First-principles data

When atomic H adsorbed on Rh(111) precovered with 23.5 B per nm² (1.57 nm² cell) is calculated with rev-vdW-DF2 (remark: the layer has a lower arrangement that the search missed; the search may have missed a lower arrangement of the layer), the nearest-neighbour H_ads–B_surf distance is 1.20 Å.